Q: What does HSE give for As$_{2}$HfSe$_{2}$ (R$\bar{3}$m)?
A: The calculated bandgap is 0.00 eV.

Task: estimate the r²SCAN result for H$_{3}$Li$_{2}$Pt$_{2}$ (Cmmm).
Answer: electron-phonon resistivity at 300 K 4.3 μΩ cm

Q: What does r²SCAN+rVV10 give for ordered Na$_{0.25}$Li$_{0.75}$I (R$\bar{3}$m)?
A: The ΔH$_{f}$ is -1.39 eV/atom.

Q: What does a calculation of effective masses (r²SCAN on HSE06's structure, without spin-orbit coupling) give for AsO$_{3}$Tl (Pma2)?
A: The ⟨m$_{h}$*⟩ (r²SCAN) is 4.16 mₑ, the electron DOS mass is 0.48 mₑ, the electron effective mass in the lightest direction is 0.43 mₑ, the electron effective mass in the heaviest direction is 0.56 mₑ, the energy separation to the next conduction band at the CBM is 1.57 eV and the hole density-of-states effective mass is 8.55 mₑ.

Q: What does r²SCAN+rVV10 give for ClLaTe (P4/nmm)?
A: The mean LO-phonon energy E$_{LO}$ is 23 meV and the static relative permittivity ε$_{s}$ entering the polaron model is 16.5.

Q: What does r²SCAN+rVV10 give for MgCuGa (Pnma)?
A: The volume per atom is 15.7 Å³ per atom.

Q: What does r²SCAN give for Ru3OsSi4 (R-3m)?
A: The ΔH$_{f}$ is -0.57 eV/atom.

Q: What does rev-vdW-DF2 give for H$_{5}$K$_{2}$N (Cm)?
A: The net magnetic moment μ is 0.00 Bohr magnetons per atom.

Task: estimate the r²SCAN+rVV10 result for Zr2N2ICl (R3m).
Answer: mass density 5.39 g cm⁻³, ΔE vs. competing phases 14 meV/atom and E$_{coh}$ per atom 5.97 eV/atom

Task: estimate the r²SCAN+rVV10 result for TiSnO3 (P-31m).
Answer: m$_{h}$* along the heaviest direction 1.29 mₑ, vertical energy spacing from the valence band edge to the next band below 1.74 eV, minimum energy separation to the next conduction band for states near the CBM 0.01 eV, closest approach in energy of the top valence band to the next lower band around the VBM 1.49 eV and mean in-plane effective mass of holes m$_{h}$* 1.29 mₑ

Task: estimate the r²SCAN result for GeMn$_{3}$S$_{4}$ (Pm$\bar{3}$m).
Answer: volume per atom 17.8 Å³ per atom

Q: What does r²SCAN give for Mn2NbGe (I4/mmm)?
A: The mass density is 7.50 g cm⁻³, the ΔE vs. competing phases is 168 meV/atom, the E$_{coh}$ per atom is 4.34 eV/atom and the electronic DOS g(E$_{F}$) is 0.60 per eV per atom.

Q: What does r²SCAN give for ordered LiMgHg$_{2.5}$Cd$_{0.5}$ (P4/mmm)?
A: The mass density is 9.83 g cm⁻³, the ΔE vs. competing phases is 0 meV/atom, the E$_{coh}$ per atom is 1.25 eV/atom and the electronic DOS g(E$_{F}$) is 0.29 per eV per atom.

Task: estimate the isotropic Eliashberg theory in PBEsol result for Zr2Os (I4/mcm).
Answer: superconducting T$_{c}$ within the isotropic approximation to Eliashberg theory 1.2 K

Task: estimate the r²SCAN result for CaGeN$_{2}$ (I$\bar{4}$2d).
Answer: mass density 4.45 g cm⁻³ and E$_{coh}$ per atom 4.68 eV/atom

Q: What does r²SCAN give for Ca2N (P-3m1)?
A: The ΔE vs. competing phases is -77 meV/atom.

Task: estimate the GGA-PBEsol result for ScCl2 (R3m).
Answer: volume per atom 23.2 Å³ per atom

Task: estimate the r²SCAN result for AsBO$_{3}$ (Cc).
Answer: static k value 5.2

Q: What does r²SCAN give for iridium(III) sulfide (R$\bar{3}$c)?
A: The mass density is 9.74 g cm⁻³, the ΔE vs. competing phases is -19 meV/atom and the E$_{coh}$ per atom is 5.13 eV/atom.
Measurements on Ir2S3 (Pbcn) find a cohesive energy of 5.06 eV per atom. Measurements on Ir2S3 (orthorhombic, Pbcn) find a density of 10.2 g/cm³ (298 K).

Task: estimate the GGA-PBEsol result for Mg3Ir2H7 (C2/m).
Answer: ΔH$_{f}$ -0.39 eV/atom

Task: estimate the r²SCAN result for RbTl2F3 (P4/mmm).
Answer: calculated bandgap 2.99 eV

Task: estimate the GGA-PBEsol result for La5ScAl2 (Amm2).
Answer: ΔH$_{f}$ -0.18 eV/atom

Q: What does r²SCAN+rVV10 give for Ca$_{2}$TeZn (Fm$\bar{3}$m)?
A: The maximum local magnetic moment is 0.08 μ_B, the J$_{s}$ is 0.04 T and the abs(P(E$_{F}$)) is 7 %.

Q: What does PBEsol, quasi-harmonic to first order give for molybdenum diphosphide (C2/m)?
A: The α$_{L}$ (directional mean, 300 K, PBEsol) is 6.4 ppm/K, the mean linear CTE (300–1000 K, PBEsol) is 7.3 ppm/K, the average Grüneisen parameter at 300 K (PBEsol) is 1.46 and the PBEsol thermal pressure coefficient at 300 K is 3.60 MPa/K.